Compound & Symmetry & System & Functional & Remark & Transition level above valence band (+4/+2) [eV] & Transition level below conduction band (+4/+2) [eV] & Transition level above valence band (+2/+1) [eV] & Transition level below conduction band (+2/+1) [eV] & Transition level above valence band (+1/0) [eV] & Transition level below conduction band (+1/0) [eV] \\
\hline
HfZr$_{3}$O$_{8}$ & P1, #1 & Zr$_{\mathrm{i}}$ & HSE & further charges may be stable & 3.54 & 2.02 & 3.81 & 1.75 & 4.08 & 1.48 \\